Simulation summary

At the PBE0-D3(BJ) on r²SCAN+rVV10 geometries level, the reaction Si-O + HCl → Si-Cl + H-O of one molecule with one Si-O bond in SiOₓ (amorphous, x = 1.5, cell formula Si₄₄O₆₆) (for a single 1.66 Å bond selected for its low transition-state energy, attacked Si coordinated by 2 O and 2 Si, leaving O by 2 Si, Si–O–Si angle 145°) (remark: not checked against measurements; the glass is a bond-switching model) shows an insertion energy of the intact molecule from the gas phase to a site beside the bond in the empty glass of -0.39 eV.
According to PBE0-D3(BJ) on r²SCAN+rVV10 geometries, the reaction Si-N + CH3OH → Si-OCH3 + H-N of one molecule with one Si-N bond in vitreous Si₂N₂O (one 1.72 Å bond picked for low TS energy and forming Si–N–Si angles of 87° and 122°, with 1 O and 3 N on the attacked Si and 3 Si on the leaving N) (remark: not checked against measurements; a learned potential made the glass) has an insertion energy of the intact molecule from the gas phase to a site beside the bond in the empty glass of -0.18 eV.
At the PBE0-D3(BJ) on r²SCAN+rVV10 geometries level, the reaction Si-O + CH3OH → Si-OCH3 + H-O of one molecule with one Si-O bond in amorphous carbon-doped silicon oxide (SiCOH) with a methyl/Si molar ratio of one third (represented by Si₃₀C₁₀O₅₅H₃₀) (for cleavage of one 1.62 Å bond selected for a low transition-state energy, where the attacked Si has 4 O neighbors and the departing O has 2 Si neighbors, with an Si–O–Si angle of 122°) (remark: not checked against measurements; the glass is a bond-switching model) shows an insertion energy of the intact molecule from the gas phase to a site beside the bond in the empty glass of -0.58 eV.
At the PBE0-D3(BJ) on r²SCAN+rVV10 geometries level, the reaction Si-Si + HCl → Si-Cl + H-Si of one molecule with one Si-Si bond in amorphous Si₅₂N₅₆H₁₆ (a model of Si-rich SiN:H at 13 at.% H concentration) (at one 2.43 Å bond picked for a low transition state, with the attacked Si bonded to 1 H, 2 N and 1 Si, and the leaving Si to 3 N and 1 Si at angles of 91°, 98° and 145° to the bond) (remark: not checked against measurements; the glass is a bond-switching model) shows an insertion energy of the intact molecule from the gas phase to a site beside the bond in the empty glass of -0.50 eV.